Computed values

According to r2SCAN, NaLiTiS3 (P21/m) has an electron effective mass along the b axis of 0.68 m_0, a conduction-band effective mass at 18° from the c axis of 5.7 m_0 and a mn* at 18° to the bc-plane normal of 20 m_0.